First-principles data

CuHg2AlSe4 (I-4) / r2SCAN meta-GGA / density: 6.64 g/cm³ / energy above competing phases: 1 meV/atom / cohesive energy: 2.82 eV/atom